First-principles data

PET-MAD, harmonic, on a structure that the potential relaxed and DFT didn't run on LaHfO2(AsO4) in P-1, no. 2 finished: wavenumber of the lowest-lying q = 0 optical phonon computed with an ML potential (negative for an unstable mode) = 25 cm^-1, MLIP highest zone-center phonon frequency without the non-analytical correction = 835 cm^-1, MLIP-predicted frequency of the softest cell-doubling mode (negative for an unstable mode) = 12 cm^-1, largest imaginary phonon frequency from a machine-learning potential (given as negative, 0 if none) = 0 cm^-1, maximum phonon frequency (machine-learning potential) = 871 cm^-1, MLIP-predicted mean phonon wavenumber = 366 cm^-1
DFT (r2SCAN) run on MoCr3C2 in P-3m1, no. 164 finished: mass density = 7.05 g/cm^3, formation energy with respect to competing phases = 75 meV/atom, E_coh per atom = 5.20 eV atom⁻¹, N(EF) = 0.50 per eV per atom
DFT (r2SCAN) run on spinel FeSc2S4 finished: mass density = 3.14 g/cm^3, formation energy with respect to competing phases = 30 meV/atom, E_coh per atom = 5.20 eV atom⁻¹
DFT (r2SCAN) run on La6CoIn2 in I4/mmm, (20-1) surface, no spin finished: WF = 2.8 eV
r²SCAN+rVV10 run on Cu2RuTe3 in Cmc21 finished: net magnetic moment μ = 0.0 Bohr magnetons per atom
r²SCAN+U run on Li10Ni7Co3O20 in C2/m finished: atomic volume = 8 Å³/atom
DFT (r2SCAN) run on Cu4FeS4 in I-42m finished: highest magnetic moment on any atom = 3.21 μ_B, magnetization = 0.31 T, magnitude of the spin polarisation of the Fermi-level density of states = 100 %, energy of the lowest non-ferromagnetic order relative to the ferromagnetic state = 50 meV per magnetic atom
DFT (r2SCAN) run on Fe3GaAs2 in R-3m finished: bulk modulus B = 104 GPa
DFT (r2SCAN) run on YRhB2O6 in C2/c, no. 15 finished: atomic volume = 9 Å³/atom
DFT (r2SCAN) run on Cr2CAs in P63/mmc finished: G = 90 GPa, modulus of elasticity in tension = 230 GPa
HSE06+D3 run on CuAu3TeSe in R3m, no. 160 finished: theoretical smallest direct band-gap energy Eg,dir = 2.13 eV, theoretical band gap with SOC = 1.84 eV, mass density = 9.76 g/cm^3, formation energy with respect to competing phases = 245 meV/atom
DFT (r2SCAN) run on Sr2In3N2 in P2_1/m, no. 11 finished: E_form = -0.5 eV atom⁻¹
DFT (r2SCAN) run on MgSc3GeN5 in Cmc2_1, no. 36 finished: theoretical band-gap energy = 0.6 eV
r²SCAN+U run on CaFe8In4V2O24 in C2/m, no. 12 finished: bulk modulus B = 159 GPa
r²SCAN+rVV10 run on YCr2As3 in P6_3/mmc, no. 194 finished: E_form = -0.8 eV atom⁻¹
r²SCAN+rVV10 run on AlHTe in P2_1/c, no. 14 finished: atomic volume = 21 Å³/atom
r²SCAN+rVV10 run on Zn2HfSnN4 in I-4, no. 82 finished: E_form = -0.6 eV atom⁻¹
DFT (r2SCAN) run on Na2Pb in Cmcm, no. 63 finished: atomic volume = 28 Å³/atom
DFT (r2SCAN) run on Ti6Cr6Ge3SiSb2 in P31m finished: highest magnetic moment on any atom = 2.60 μ_B, magnetization = 0.44 T, magnitude of the spin polarisation of the Fermi-level density of states = 18 %, energy of the lowest non-ferromagnetic order relative to the ferromagnetic state = 134 meV per magnetic atom
DFT (r2SCAN) run on Cu5Ti5Ta4VO25 in P2_1, no. 4 finished: E_form = -2.6 eV atom⁻¹
DFT (r2SCAN) run on La3ZrN4 in R-3m, no. 166 finished: net magnetic moment μ = 0.0 Bohr magnetons per atom
DFT (r2SCAN) run on AgGaSiO5 in Pnnm finished: mass density = 4.59 g/cm^3, formation energy with respect to competing phases = 145 meV/atom, E_coh per atom = 4.78 eV atom⁻¹
DFT (r2SCAN) run on Mg2PdPt in P2_1, no. 4 finished: mass density = 9.02 g/cm^3, formation energy with respect to competing phases = 130 meV/atom, E_coh per atom = 4.00 eV atom⁻¹, N(EF) = 0.34 per eV per atom
r²SCAN+U run on FeV(BO3)2 in R-3, no. 148 finished: bulk modulus B = 200 GPa